Calculated properties

When YNi2Zn3 (P6/mmm) is calculated with r²SCAN+rVV10, the formation energy is -0.4 eV/atom. We ran HSE06 hybrid DFT on GaCuRb2F6 (#225) and found that its formation energy is -2.6 eV/atom. We ran DFT (PBEsol) on Hf3C2As (#194) and found that its formation energy is -1.0 eV/atom. When BiLiSb2 (#65) is calculated with r²SCAN+rVV10, the formation energy is -0.2 eV/atom. We ran r2SCAN meta-GGA on W2NbB4 (#71) and found that its formation energy is -0.5 eV/atom. We ran r2SCAN meta-GGA on PbBiO2Br (P4/mmm) and found that its formation energy is -1.3 eV/atom. We ran r2SCAN meta-GGA on rutile SnO2 (#136) and found that its formation energy is -1.9 eV/atom. In experiments on it, the formation enthalpy is -577.6 kJ/mol (298 K). We ran r2SCAN meta-GGA on TaCoO4 (#109) and found that its formation energy is -2.3 eV/atom. We ran r²SCAN+rVV10 on Mg2P2Se6 (#3) and found that its formation energy is -0.7 eV/atom. We ran r²SCAN+rVV10 on CrAuRbO4 (#63) and found that its formation energy is -1.5 eV/atom. We ran r²SCAN+D4 on ThNF (#166) and found that its formation energy is -3.2 eV/atom. We ran r²SCAN+rVV10 on Mo3Cs2P3 (#187) and found that its formation energy is -0.5 eV/atom. We ran r2SCAN meta-GGA on LuHg8Ga (R-3m) and found that its formation energy is 0.0 eV/atom. We ran r2SCAN meta-GGA on CsP2ON3 (#46) and found that its formation energy is -1.1 eV/atom. We ran r2SCAN meta-GGA on YCa2OF5 (#156) and found that its formation energy is -4.2 eV/atom. When GaSrH (#166) is calculated with r2SCAN meta-GGA, the formation energy is -0.6 eV/atom.